Calculated properties

Crystal	Case	Method	Remark	Result
clean NiSi(010) (Pnma setting, b the shortest axis)	reaction Ru(EtCp)2 → Ru(EtCp)* + EtCp* (Ru(EtCp)2 = bis(ethylcyclopentadienyl)ruthenium) at a full inhibitor layer of aniline (bound by aniline → C6H6N* + H*; 2.7 per nm²), less one molecule per cell,, cell footprint 1.13 nm², gas pressure set to 10 Pa	transition-state theory on optB88-vdW//r2SCAN+rVV10	not checked against measurements; from a constrained structure, not a true saddle; the slab has a lower form; with estimated vibrations	log10(k_−1/s⁻¹) for the reverse step at 250 °C -4.0; log10 of the reaction probability per impingement at T = 250 °C -5.5
amorphous HfO2 with 6.7×10¹⁴ OH/cm²	reaction FC6H4NH2* → FC6H4NH2 at a full inhibitor layer of FC6H4NH2 (bound by FC6H4NH2 + OH* → C6H5NF* + H2O; 3.3 per nm²), cell footprint 1.19 nm²	rev-vdW-DF2//r2SCAN+rVV10	r2SCAN+rVV10 missed its lab check on layers' densities and losses; one patch of a glass that a learned potential made; the saddle may be that of another motion	energy barrier to reaction 0.35 eV
bare W(110)	H2O adsorbed on a full inhibitor layer of butanoic acid (bound by nPrCOOH → C4H7O* + O* + ½ H2; 4.0 per nm²), 1.48 nm² cell	r2SCAN+rVV10	-	Δμz of the cell on adsorption, with z along the outward normal and positive meaning positive end outward 0.11 e Å; ΔΦ_ads -0.14 eV; ΔE_ZPE of adsorption 0.10 eV; harmonic entropy change of adsorption, ΔS_ads(250 °C, 1 bar) -147 J/(mol K)
clean Cu(111)	reaction Ru(PhEt)(Et-chd) → Ru(Et-chd)* + PhEt* (Ru(PhEt)(Et-chd) = (1-ethyl-1,4-cyclohexadiene)(ethylbenzene)ruthenium) at a full inhibitor layer of butanethiol (bound by BuSH → C4H9S* + ½ H2; 6.1 per nm²), less one molecule per cell,, cell footprint 1.48 nm², gas pressure set to 10 Pa	transition-state theory on rev-vdW-DF2//r2SCAN+rVV10	not checked against measurements; a surface atom is drawn up, over an unknown barrier; from a constrained structure, not a true saddle; the final products' energy is unknown; the inhibitors move aside, over an unknown barrier; with estimated vibrations	log10(r_net / s⁻¹) per site at 150 °C, competing reactions neglected -34.3; log10(r_net / s⁻¹) per site at 250 °C, competing reactions neglected -28.0; log10(r_net / s⁻¹) per site at 350 °C, competing reactions neglected -23.6
bare Ru(0001)	RuO4 adsorbed on a full inhibitor layer of butanoic acid (bound by nPrCOOH → C4H7O2* + ½ H2; 6.3 per nm²), 1.57 nm² cell	r2SCAN+rVV10	it binds more strongly between the inhibitors; the adsorbed precursor is ionized, so this holds only at about one per cell	nearest-neighbour distance from the molecule's O to inhibitor H 2.33 Å; Δz of the precursor's Ru from the undisturbed layer's top heavy atom, positive above it 2.3 Å; adsorbate net charge from Bader analysis -0.50 e
wurtzite CoO(0001) with 5.7 bridging OH per nm² (a model of cobalt's native oxide)	reaction C4H12NOSi* + H* → C4H13NOSi at a full inhibitor layer of bis(dimethylamino)dimethylsilane (bound by SiMe2(NMe2)2 + H* → SiC4H12N* + C2H7N; 2.8 per nm²), 1.40 nm² cell	transition-state theory on optB88-vdW//r2SCAN+rVV10	r2SCAN+rVV10 missed its lab check on layers' densities and losses; this method nearly closes the oxide's gap	−kB d ln k_des/d(1/T) of the gaseous product at 250 °C 0.96 eV; lg(k_des/s⁻¹) for gaseous product desorption, T = 250 °C 10.1
clean (100)-oriented TiN surface	SiH3(NSi2H6) adsorbed on a full inhibitor layer of butanethiol (bound by BuSH → C4H9S* + ½ H2; 5.6 per nm²), cell footprint 1.78 nm², gas pressure set to 10 Pa	transition-state theory on optB88-vdW//r2SCAN+rVV10	not checked against measurements; the reference layer relaxed to a lower form; with estimated vibrations	common logarithm of the fraction of sites occupied by the intact molecule at equilibrium at 250 °C, disregarding reactions -8.4
Cu2O(100) with 5.6 bridging OH per nm² (a model of copper's native oxide)	bis(ethylcyclopentadienyl)ruthenium adsorbed on a full inhibitor layer of 3-hexyne (bound by hexyne + H* → C6H11*; 2.8 per nm²), less one molecule per cell,, 1.43 nm² cell, gas at 10 Pa	transition-state theory on HSE06-D3(BJ)//r2SCAN+rVV10	not checked against measurements; with estimated vibrations	common logarithm of the fraction of sites occupied by the intact molecule at equilibrium at 250 °C, disregarding reactions -3.6